Computed values

| compound | symmetry | case | functional | remark | result |
|---|---|---|---|---|---|
| FeCoSi4 | R-3m | (0001) surface | DFT-r2SCAN | - | specific surface energy 1.5 J/m^2 |
| cubic Ti2TcFe | Fm-3m, no. 225 | - | DFT-r2SCAN | - | net magnetic moment μ 0.1 μB per atom |
| Cu2Ge3O8 | C2/m | - | r2SCAN+U | without scattering by spins | BTE-calculated LTC along the a axis at 300 K using r2SCAN+U 9.51 W m⁻¹ K⁻¹; b-axis κ_L at 300 K from the phonon BTE with r2SCAN+U 12.02 W m⁻¹ K⁻¹; κ_L along c at 300 K (r2SCAN+U, phonon BTE) 12.27 W m⁻¹ K⁻¹; lattice thermal conductivity along the most conductive direction at 300 K (BTE, r2SCAN+U) 12.35 W m⁻¹ K⁻¹; r2SCAN+U BTE mean phonon thermal conductivity at 300 K neglecting phonon-isotope scattering 11.43 W m⁻¹ K⁻¹ |
| orthorhombic Zn2AsI | Pna21, no. 33 | temperature: 300 | Boltzmann equation in r2SCAN+rVV10 | - | lattice thermal conductivity (κ_xx + κ_yy + κ_zz)/3 at 300 K (r2SCAN, BTE) 0.85 W m⁻¹ K⁻¹; lattice contribution to the thermal conductivity along the least conducting axis at 300 K, calculated by solving the BTE with the r²SCAN functional 0.82 W m⁻¹ K⁻¹; max-to-min anisotropy ratio of the phonon thermal conductivity at 300 K from r²SCAN BTE calculations 1.05; mean phonon Γ/ω (r2SCAN+vdW, 300 K) 4.9 %; coherence fraction κ_C/(κ_P + κ_C) at 300 K in vdW-corrected r2SCAN 31 % |